DFT results

InGaAs2, recoiling As atom, CuAu-ordered zinc blende structure, bonded to 2 Ga and 2 In, 144-atom cell at 0 K, kicked along [0.53 -1 -0.79], 57° from pointing at a bonded neighbour, on a line that passes 1.5 Å from the In atom 4.7 Å ahead, one trajectory after a recoil of 11.9 eV | r²SCAN molecular dynamics | potential energy relative to the perfect crystal at 7.09 fs 0.57 eV | potential energy relative to the perfect crystal at 9.17 fs 0.87 eV | potential energy relative to the perfect crystal at 13.43 fs 1.53 eV | potential energy relative to the perfect crystal at 17.82 fs 2.14 eV | potential energy relative to the perfect crystal at 27.02 fs 2.91 eV | potential energy relative to the perfect crystal at 41.72 fs 4.28 eV